Computed values

compound	system	method	remark	¹⁷O C_Q [MHz]
amorphous multicomponent oxide with In, Ga and Zn cations in a mole ratio of 10:1:1	O atom (bonded to 3 In and 1 Ga; 3.21 Å from the defect) at an O vacancy holding one H (charge +1; as H on metal; the missing O was bonded to 1 In, 1 Ga and 1 Zn; nearest metals Ga at 1.8 Å, Zn at 2.0 Å, In at 2.2 Å, In at 3.3 Å and In at 3.7 Å)	LAK on r2SCAN geometries	such values missed their lab check; a learned potential made the glass; the structure isn't a minimum in HSE06	2.85